am-SiO2 with a surface OH concentration of 4.1 per nm², N atom (in a molecule with no bond to the surface; bonded to 2 C and Si; accepting an H bond from O) of intact adsorbed SiH2(NEt2)2, at a coverage of 0.69/nm²; HSE06 ΔSCF on r2SCAN+rVV10 geometries (remark: not checked against measurements; one small patch, and a learned potential made the glass; the surface is metastable, as it has a lower form); core-level N 1s binding-energy shift (relative to N bonded to 2 C and Si in gaseous SiH2(NEt2)2): 0.34 eV